Within r2SCAN, NaLaO2 [Fd-3m] is found to have a magnetic moment of 0.00 μB/atom.
Tl2Se3Cl2 [C2] was studied in r2SCAN+rVV10 (remark: without LO-TO splitting), where its highest zone-center phonon equals 254 cm-1.
Within HSE06, Hg2Zn2(SO4)3 [Cc, No. 9] is found to have a calculated band gap of 3.92 eV.
La2PBr2 [P-3m1, No. 164] was studied in r2SCAN, where its product of λ and the phonons' mean square energy in r2SCAN equals 76 meV² and its logarithmic mean energy of the phonons that couple in r2SCAN equals 13.3 meV.
TaSiSb [P4/nmm, No. 129] was studied in r2SCAN, where its resistivity at 300 K equals 28.6 μΩ cm.
Within r2SCAN, HgIn3 [R-3m] is found to have a formation energy of -0.01 eV/atom.
Hg3RhSe2F5 [Cm, No. 8] was studied in r2SCAN, where its volume equals 20.7 Å³/atom.
Within rev-vdW-DF2, TlPb3Se3F [P3m1, No. 156] is found to have a magnetic moment of 0.00 μB/atom.
NaZr2H3O3 [R3m, No. 160] was studied in r2SCAN+rVV10, where its density equals 4.21 g/cm³, its energy above competing phases equals 112 meV/atom and its cohesive energy equals 5.15 eV/atom.
InSnTeI [Pmn21, No. 31] was studied in vdW-DF3-opt2, where its volume equals 33.9 Å³/atom.
Within r2SCAN, L21 Fe2TiGe is found to have a formation energy of -0.29 eV/atom.
LiFeSb [F-43m] was studied in r2SCAN, where its largest atomic moment equals 3.00 μB, its magnetisation equals 0.00 T, its size of the spin polarisation at Fermi level equals 0.0 % and its lead of parallel spins over the best other order equals -169.3 meV per magnetic atom.
LiInSnSe4 [I-4] was studied in HSE06, where its calculated least direct gap equals 2.26 eV.
SrTiSiO5 [C2/c, No. 15] was studied in r2SCAN, where its formation energy equals -3.31 eV/atom.
Within r2SCAN+rVV10, In4SnS4 [Pa-3, No. 205] is found to have a formation energy of -0.65 eV/atom.
Cd2Nb2O7 [Fd-3m] was studied in r2SCAN with independent particles and HSE06's gap, at 589 nm, where its birefringence at 589 nm, if that lies below the direct gap equals 0.000 and its refractive index at 589 nm, if that lies below the direct gap equals 2.37.
Within Boltzmann equation in PET-MAD, on a structure that the potential relaxed and DFT didn't, yttrium oxybromide [R-3m, No. 166] (temperature: 300) is found to have a mean lattice thermal conductivity at 300 K by the Boltzmann equation in a learned potential of 10.11 W/(m K), a mean lattice thermal conductivity with one isotope of each element at 300 K by the Boltzmann equation in a learned potential of 10.21 W/(m K), a mean width of the phonons, as a share of their frequency, at 300 K by the Boltzmann equation in a learned potential of 1.4 %, a share of the lattice thermal conductivity that is tunnelling between modes at 300 K by the Boltzmann equation in a learned potential of 1 %, a share of the heat-carrying phonons' scattering that is by four-phonon collisions at 300 K by the Boltzmann equation in a learned potential of 6 % and a free path beyond which half of the heat is carried at 300 K by the Boltzmann equation in a learned potential of 59.9 nm.
Within r2SCAN+D4, LiBiSe2 [Fdd2, No. 43] is found to have a calculated band gap of 0.81 eV.
Rb4BaCaAg2 [P3m1, No. 156] was studied in r2SCAN+rVV10, where its volume equals 60.3 Å³/atom.
Within HSE06, Au3AsSe3 [R3c, No. 161] is found to have a calculated band gap of 1.56 eV.
YAsS [Pnma] was studied in r2SCAN+rVV10, where its magnetic moment equals 0.00 μB/atom.
Within an optimally tuned hybrid, Si12O23 [C2, No. 5] is found to have a calculated band gap of 8.35 eV.
Ni2Po2Br [R-3m, No. 166] was studied in r2SCAN, where its formation energy equals -0.14 eV/atom.
WMoTe4 [P-6m2, No. 187] was studied in optB86b-vdW, where its magnetic moment equals 0.00 μB/atom.
barium perrhenate [I4/m, No. 87] was studied in r2SCAN, of the electrons alone, at long wavelengths, where its refractive index equals 1.527 and its birefringence equals 0.008.
RbCaIrH6 [F-43m, No. 216] was studied in r2SCAN, where its static dielectric constant equals 12.8.
Within r2SCAN, of the electrons alone, at long wavelengths, LiPaN2 [I41/amd, No. 141] is found to have a refractive index of 2.741 and a birefringence of 0.042.
Within r2SCAN, LaThB2N2 [C2/m, No. 12] is found to have a formation energy of -1.30 eV/atom.
Within r2SCAN, from the optical spectrum, YMgAu2 [Fm-3m, No. 225] is found to have a plasma energy of the free electrons of 6.66 eV.
Within Boltzmann equation in PET-MAD (on a structure that the potential relaxed and DFT didn't), Au2InAlS4 [P2/m, No. 10] (temperature: 300) is found to have a free path beyond which half of the heat is carried at 300 K by the Boltzmann equation in a learned potential of 28.4 nm.
HfNbN2 [P63/mmc, No. 194] was studied in PBEsol, where its volume equals 10.9 Å³/atom.
Mo5Si6 [I4/mmm, No. 139] was studied in r2SCAN, where its width of the hyperbolic range of photon energy equals 0.00 eV, its chroma C* equals 17, its lightness L* equals 79, its redness a* equals 5, its yellowness b* equals 17 and its least plasma energy over polarisations equals 3.68 eV.